Calculated properties

| compound | symmetry | functional | remark | magnetization M [μ_B/atom] |
|---|---|---|---|---|
| MoI2Cl | Cmcm | r2SCAN+rVV10 | - | 0.00 |
| Au2KF7 | C2/c | DFT (r2SCAN) | - | 0.00 |
| FeBrF | Cmmm | r2SCAN+rVV10 | - | 0.00 |
| Al2PaLa | Amm2 | DFT (r2SCAN) | the magnetic order is undecided | 0.00 |
| FeCo3S8 | R-3 | DFT (r2SCAN) | - | 0.25 |
| NiMoO5P | C2/c | r2SCAN+U | - | 0.00 |
| PtCuF6 | P-1 | r2SCAN+rVV10 | - | 0.12 |
| AlInMgS4 | I-4 | DFT (PBE) | - | 0.00 |
| SCl8 | P1 | HSE06+D3 | - | 0.00 |
| Ba2MgFeO6 | Fm-3m | DFT (r2SCAN) | - | 0.40 |
| ordered Na0.5Li0.5LuO2 | P2/c | hybrid DFT (HSE06) | - | 0.00 |
| Ga8Mn4Li | I4/mmm | DFT (r2SCAN) | the magnetic order is undecided | 0.80 |
| Ca3B2O4F4 | C2 | r2SCAN+rVV10 | - | 0.00 |
| WVKCl6 | P3 | r2SCAN+U | - | 0.00 |
| Rb2CrF4 | Cmce | r2SCAN+U | the magnetic order is undecided | 0.57 |
| cubic PbBaO3 | - | DFT (r2SCAN) | - | 0.00 |